Niobium on the aluminum site (NbAl) in alpha-alumina (No. 167) (defect charge -1, spin magnetic moment 3 μ_B) was studied in HSE06 hybrid DFT, where its d(Nb–O) for the 3 closest O atoms equals 2.10 Å, its Nb–O bond-stretching stiffness for each of the 3 O atoms closest to Nb equals 12.7 eV/Å², its d(Nb–O) for the 4th–6th nearest O atoms equals 2.16 Å and its Nb–O stretching force constant for the 4th to 6th nearest O atoms equals 9.2 eV/Å².
Nb on Hf's site in monoclinic HfO2 (P21/c) (charge +1) was studied in HSE06 hybrid DFT, where its nearest-neighbor Nb–O distance equals 1.92 Å, its bond-stretching force constant k between Nb and its nearest O neighbor equals 10.9 eV/Å², its Nb–O distance to the 2nd nearest O atom equals 1.95 Å, its bond-stretching force constant between niobium and its 2nd closest oxygen atom equals 7.2 eV/Å², its 3rd to 4th shortest Nb–O interatomic distance equals 2.05 Å and its Nb–O stretching force constant for the 3rd to 4th nearest O atoms equals 4.1 eV/Å².
Within HSE06 hybrid DFT, Nb on Zn's site in wurtzite ZnO (P63mc) (charge +3) is found to have a d(Nb–O) for the 4 closest O atoms of 1.86 Å and a Nb–O bond-stretching stiffness for each of the 4 O atoms closest to Nb of 23.2 eV/Å².